r2SCAN gives a Ga atom (bonded to 6 O; 3.99 Å from the defect) at an O vacancy with one H 2.3 Å away (charge -1; as H on metal; the missing O was bonded to 1 In, 2 Ga and 1 Zn; the metals nearest to the vacant site are Ga at 1.6 Å, In at 1.7 Å, Ga at 2.5 Å, Zn at 2.6 Å and In at 3.7 Å) in amorphous 1:2:1 indium-gallium-zinc oxide (remark: such values missed their lab check; a learned potential made the glass; metals trap two of the electrons, and in HSE06 such forms are almost never as stable as charge +1) a quadrupole coupling C_Q of ⁷¹Ga of 20.0 MHz and a field-gradient asymmetry η of 0.42. HSE06 on r2SCAN geometries predicts that a Ga atom (bonded to 5 O at 1.85 to 2.17 Å) in amorphous 1:4:1 indium-gallium-zinc oxide (sample 6, generated by quenching, no defect introduced) (remark: such values missed their lab check; a learned potential made the glass) has a quadrupole coupling C_Q of ⁷¹Ga of -31.9 MHz. HSE06 on r2SCAN geometries predicts that a Ga atom (neighbours O at 1.89, 1.91, 1.98 and 2.11 Å; H at 1.61 Å; nearest metal In at 2.99 Å; 1.61 Å from the defect) at an O vacancy with one H 3.8 Å away (charge -1; as H on metal; the missing O was bonded to 1 Ga and 2 Zn; the metals nearest to the vacant site are In at 1.6 Å, In at 1.8 Å, Zn at 1.9 Å, Zn at 3.5 Å and In at 3.6 Å) in amorphous In-Ga-Zn oxide (In:Ga:Zn = 5:1:3) (remark: such values missed their lab check; a learned potential made the glass; it may ionize in a larger cell; metals trap two of the electrons, and in HSE06 such forms are almost never as stable as charge +1) has a quadrupole coupling C_Q of ⁷¹Ga of 10.5 MHz and a field-gradient asymmetry η of 0.80. r2SCAN predicts that a Ga atom (bonded to 4 O; 3.28 Å from the defect) at interstitial H (charge -1; as H on metal; nearest metals Zn at 1.7 Å, Ga at 1.7 Å, Zn at 2.8 Å, Ga at 3.1 Å and Ga at 3.1 Å) in amorphous Ga-Zn-O with Ga:Zn = 5:1 (remark: such values missed their lab check; a learned potential made the glass; usually not the lowest form at this charge) has a quadrupole coupling C_Q of ⁷¹Ga of 7.2 MHz and a field-gradient asymmetry η of 0.29. r2SCAN gives a Ga atom (neighbours O at 1.87, 1.87 and 1.88 Å; H at 1.58 Å; nearest metal Ga at 3.04 Å; 1.58 Å from the defect) at an O vacancy holding one H (charge +1; as H on metal; the missing O was bonded to 2 Ga and 1 Zn; nearest metals Ga at 1.7 Å, Zn at 2.2 Å, Ga at 2.2 Å, Zn at 2.8 Å and Ga at 3.2 Å) in amorphous In-Ga-Zn oxide (In:Ga:Zn = 2:3:1) (remark: such values missed their lab check; a learned potential made the glass; includes a lasting rearrangement of the glass) a quadrupole coupling C_Q of ⁷¹Ga of 18.6 MHz and a field-gradient asymmetry η of 0.78. HSE06 on r2SCAN geometries gives a Ga atom (bonded to 4 O at 1.81 to 1.88 Å) (the 2nd highest in coupling of 3 such) in amorphous 1:3:2 indium-gallium-zinc oxide (sample 6, generated by quenching, no defect introduced) (remark: such values missed their lab check; a learned potential made the glass) a quadrupole coupling C_Q of ⁷¹Ga of 15.9 MHz. r2SCAN predicts that a Ga atom (bonded to 4 O; 3.41 Å from the defect) at interstitial H (charge -1; as H on metal; nearest metals Zn at 1.6 Å, In at 1.9 Å, Ga at 3.4 Å, Zn at 3.5 Å and Zn at 3.5 Å) in amorphous 2:1:2 indium-gallium-zinc oxide (remark: such values missed their lab check; a learned potential made the glass; usually not the lowest form at this charge; the sign means little, as η is near 1) has a quadrupole coupling C_Q of ⁷¹Ga of 7.0 MHz and a field-gradient asymmetry η of 0.97. HSE06 on r2SCAN geometries gives a Ga atom (bonded to 4 O at 1.83 to 1.89 Å) in amorphous Ga-Zn-O with Ga:Zn = 1:5 (sample 4, generated by quenching, no defect introduced) (remark: such values missed their lab check; a learned potential made the glass) a quadrupole coupling C_Q of ⁷¹Ga of 15.7 MHz. LAK on r2SCAN geometries gives a Ga atom (bonded to 4 O; 2.92 Å from the defect) at interstitial H (charge -1; as a hydroxyl; nearest metals Zn at 2.5 Å, Zn at 2.6 Å, In at 2.8 Å, Ga at 2.9 Å and Zn at 3.1 Å) in amorphous InGaZnO4 with a low mass density of 5.24 g cm⁻³ (remark: such values missed their lab check; a learned potential made the glass; the structure isn't a minimum in HSE06; metals trap two of the electrons, and in HSE06 such forms are almost never as stable as charge +1) a quadrupole coupling C_Q of ⁷¹Ga of 25.0 MHz. LAK on r2SCAN geometries gives a Ga atom (bonded to 4 O; 3.13 Å from the defect) at an O vacancy holding one H (charge +1; as H on metal; the missing O was bonded to 2 Ga and 1 Zn; nearest metals Ga at 1.8 Å, Zn at 2.0 Å, Ga at 3.1 Å, Ga at 3.5 Å and Zn at 3.6 Å) in amorphous Ga-Zn-O with Ga:Zn = 1:1 (remark: such values missed their lab check; a learned potential made the glass; the sign means little, as η is near 1) a quadrupole coupling C_Q of ⁷¹Ga of -16.9 MHz. HSE06 on r2SCAN geometries gives a Ga atom (bonded to 5 O at 1.88 to 2.05 Å) in amorphous In-Ga oxide (In:Ga = 3:1) (defect-free, quenched sample 6) (remark: such values missed their lab check; a learned potential made the glass; the sign means little, as η is near 1) a quadrupole coupling C_Q of ⁷¹Ga of -20.4 MHz. LAK on r2SCAN geometries gives a Ga atom (bonded to 5 O; 3.65 Å from the defect) at an O vacancy (charge +2; the missing O was bonded to 2 In and 2 Zn; nearest metals Zn at 2.2 Å, In at 2.2 Å, Zn at 2.6 Å, In at 2.6 Å and Ga at 3.3 Å) in amorphous In-Ga-Zn oxide (In:Ga:Zn = 5:1:6) (remark: such values missed their lab check; a learned potential made the glass) a quadrupole coupling C_Q of ⁷¹Ga of 18.4 MHz. LAK on r2SCAN geometries gives a Ga atom (bonded to 5 O; 3.92 Å from the defect) at an O vacancy (charge +2; the missing O was bonded to 1 In and 2 Ga; nearest metals Ga at 2.1 Å, Ga at 2.4 Å, In at 2.5 Å, Ga at 3.6 Å and Ga at 3.6 Å) in amorphous In-Ga-O with In:Ga = 1:5 (remark: such values missed their lab check; a learned potential made the glass; includes a lasting rearrangement of the glass; the sign means little, as η is near 1) a quadrupole coupling C_Q of ⁷¹Ga of 13.0 MHz. LAK on r2SCAN geometries predicts that a Ga atom (bonded to 4 O; 3.30 Å from the defect) at interstitial H (charge +1; as a hydroxyl; nearest metals Zn at 2.3 Å, Ga at 2.4 Å, Zn at 2.8 Å, Ga at 3.0 Å and Ga at 3.1 Å) in amorphous Ga-Zn-O with Ga:Zn = 2:1 (remark: such values missed their lab check; a learned potential made the glass; the sign means little, as η is near 1) has a quadrupole coupling C_Q of ⁷¹Ga of 9.7 MHz. LAK on r2SCAN geometries predicts that a Ga atom (bonded to 5 O; 2.29 Å from the defect) at interstitial H (charge -1; as H on metal; nearest metals In at 1.8 Å, Ga at 2.3 Å, In at 2.9 Å, In at 2.9 Å and In at 3.7 Å) in amorphous 10:1:1 indium-gallium-zinc oxide (remark: such values missed their lab check; a learned potential made the glass; usually not the lowest form at this charge; the sign means little, as η is near 1) has a quadrupole coupling C_Q of ⁷¹Ga of 17.8 MHz. LAK on r2SCAN geometries predicts that a Ga atom (bonded to 4 O; 2.53 Å from the defect) at interstitial H (charge -1; as H on metal; nearest metals Zn at 1.6 Å, Zn at 1.8 Å, Ga at 2.5 Å, Zn at 3.1 Å and Zn at 3.3 Å) in amorphous In-Ga-Zn oxide (In:Ga:Zn = 1:3:6) (remark: such values missed their lab check; a learned potential made the glass; usually not the lowest form at this charge) has a quadrupole coupling C_Q of ⁷¹Ga of -21.4 MHz. r2SCAN predicts that a Ga atom (neighbours O at 1.85, 1.86 and 1.93 Å; H at 1.57 Å; nearest metal Zn at 3.02 Å; 1.57 Å from the defect) at an O vacancy holding two H (charge 0; as two H on metals; the missing O was bonded to 1 Ga and 3 Zn; nearest metals Ga at 1.7 Å, Zn at 2.2 Å, Zn at 2.4 Å, Zn at 2.5 Å and Zn at 3.3 Å) in amorphous Ga-Zn oxide (Ga:Zn = 1:2) (remark: such values missed their lab check; a learned potential made the glass; includes a lasting rearrangement of the glass) has a quadrupole coupling C_Q of ⁷¹Ga of 19.6 MHz and a field-gradient asymmetry η of 0.83. HSE06 on r2SCAN geometries predicts that a Ga atom (bonded to 5 O; 2.47 Å from the defect) at an O vacancy holding two H (charge 0; as two H on metals; the missing O was bonded to 3 In and 1 Zn; nearest metals In at 2.2 Å, Zn at 2.2 Å, In at 2.3 Å, In at 2.5 Å and Ga at 3.2 Å) in amorphous 4:1:1 indium-gallium-zinc oxide (remark: such values missed their lab check; a learned potential made the glass) has a quadrupole coupling C_Q of ⁷¹Ga of 20.6 MHz. HSE06 on r2SCAN geometries gives a Ga atom (neighbours O at 1.83, 1.85 and 1.87 Å; H at 1.61 Å; nearest metal Zn at 2.97 Å; 1.61 Å from the defect) at an O vacancy holding one H (charge -1; as H on metal; the missing O was bonded to 1 In, 1 Ga and 2 Zn; nearest metals Ga at 1.9 Å, Zn at 2.1 Å, In at 2.4 Å, Zn at 2.6 Å and In at 3.3 Å) in amorphous In-Ga-Zn oxide (In:Ga:Zn = 1:1:4) (remark: such values missed their lab check; a learned potential made the glass; it may ionize in a larger cell; metals trap two of the electrons, and in HSE06 such forms are almost never as stable as charge +1; the sign means little, as η is near 1) a quadrupole coupling C_Q of ⁷¹Ga of -7.5 MHz and a field-gradient asymmetry η of 0.95. HSE06 on r2SCAN geometries gives a Ga atom (with a share of the trapped electrons; neighbours O at 1.88, 1.90 and 1.92 Å; nearest metal In at 2.60 Å; 2.47 Å from the defect) at interstitial H (charge -1; as a hydroxyl; nearest metals Ga at 2.5 Å, Ga at 2.6 Å, In at 2.8 Å, In at 3.0 Å and In at 3.1 Å) in amorphous In-Ga-O with In:Ga = 1:2 (remark: such values missed their lab check; a learned potential made the glass; metals trap two of the electrons, and in HSE06 such forms are almost never as stable as charge +1; includes a lasting rearrangement of the glass; the sign means little, as η is near 1) a quadrupole coupling C_Q of ⁷¹Ga of 17.8 MHz and a field-gradient asymmetry η of 0.91. HSE06 on r2SCAN geometries predicts that a Ga atom (bonded to 5 O at 1.87 to 2.13 Å) in amorphous In-Ga oxide (In:Ga = 2:1) (defect-free, quenched sample 6) (remark: such values missed their lab check; a learned potential made the glass; the sign means little, as η is near 1) has a quadrupole coupling C_Q of ⁷¹Ga of -18.9 MHz. HSE06 on r2SCAN geometries gives a Ga atom (bonded to 4 O; 2.70 Å from the defect) at interstitial H (charge +1; as a hydroxyl; nearest metals Ga at 2.4 Å, Zn at 2.5 Å, Ga at 2.7 Å, Zn at 2.8 Å and In at 2.9 Å) in amorphous 1:1:2 indium-gallium-zinc oxide (remark: such values missed their lab check; a learned potential made the glass) a quadrupole coupling C_Q of ⁷¹Ga of 14.9 MHz.